DFT results

We ran PBE on Mg<sub>2</sub>TiSiO<sub>6</sub> (space group R3, No. 146) (at 6 GPa) and found that its calculated lowest direct band-gap energy E<sub>dir</sub> is 3.513 eV. When hexagonal K<sub>3</sub>Sb (under biaxial strain of +2% in the (0001) plane) is calculated with mBJ, the calculated lowest direct band-gap energy E<sub>dir</sub> is 1.629 eV. Experimentally, K3Sb (hexagonal, Na3As type, P63/mmc) has a band gap of 1.1 eV (n-type). We ran PBEsol on Ba2TiSnO6 (space group P4/mmm) (+3% biaxial strain in the (001) plane) and found that its calculated lowest direct band-gap energy E<sub>dir</sub> is 1.935 eV. When chalcopyrite AgInSe<sub>2</sub> (space group I-42d, No. 122) is calculated with r2SCAN, the calculated lowest direct band-gap energy E<sub>dir</sub> is 0.312 eV. Measurements on it find a band gap of 1.24 eV (chalcopyrite).